Calculated properties

formula; system; functional; remark; result
oxygen-deficient B-doped rutile TiO2 (2 Ti-site B and 1 O vacancy in 16 f.u.); energetically most favorable arrangement found, no external stress, P1 space group, axes of the rutile parent cell with a ≤ b, single-domain fixed-cell response at 0 K; PBEsol; "the same calculation in r2SCAN+rVV10 missed its lab check; the cell is polar, so this may be a frozen ferroelectric's response; undoped rutile TiO2 comes out much too soft"; "permittivity between fields of ±1 MV/cm (along c) 98.5; polarization induced by 1 MV/cm (along c, in the stiffer sense) 8.42 μC/cm²; energy density stored at 1 MV/cm (along c, in the stiffer sense) 4.14 J/cm³; polarization induced by 1 MV/cm (along c, in the softer sense) 8.84 μC/cm²; energy density stored at 1 MV/cm (along c, in the softer sense) 4.40 J/cm³"
anatase TiO2 co-doped with 1 Y substituting for Ti and 1 interstitial H per 16 formula units; lowest arrangement found, stress-free, space group Pm, the ideal anatase cell's axes a ≤ b, single domain at 0 K and fixed strain; PBEsol; the same calculation in r2SCAN+rVV10 missed its lab check; "permittivity between fields of ±1 MV/cm (along a) 59.4; polarization induced by 1 MV/cm (along a) 5.17 μC/cm²; energy density stored at 1 MV/cm (along a) 2.56 J/cm³"
rock-salt MgO with 4 Be for Mg in 16 formula units; one quasi-random cell, (111) film at 0% biaxial strain, space group P1, pseudocubic axes a ≤ b ≤ c, single domain at 0 K and fixed strain; PBEsol; "not checked against measurements; for one orientation of the dopants; r2SCAN+rVV10 misses the rise in permittivity seen in real (Be,Mg)O films"; "permittivity between fields of ±1 MV/cm (normal to the film) 9.58; polarization induced by 1 MV/cm (normal to the film) 0.76 μC/cm²; energy density stored at 1 MV/cm (normal to the film) 0.38 J/cm³"
SrTiO3 perovskite (1 W_Ti + 1 Sr vacancy per 4 f.u.); 0 K clamped monodomain response, lowest-energy atomic arrangement found, zero-stress geometry in P1, axes a_pc ≤ b_pc ≤ c_pc; PBEsol; "the same calculation in r2SCAN+rVV10 missed its lab check; the cell is polar, so this may be a frozen ferroelectric's response; omits the quantum motion that keeps real SrTiO3 non-polar"; "permittivity between fields of ±1 MV/cm (along a) 169; polarization induced by 1 MV/cm (along a, in the stiffer sense) 12.32 μC/cm²; energy density stored at 1 MV/cm (along a, in the stiffer sense) 5.19 J/cm³; polarization induced by 1 MV/cm (along a, in the softer sense) 17.39 μC/cm²; energy density stored at 1 MV/cm (along a, in the softer sense) 7.36 J/cm³"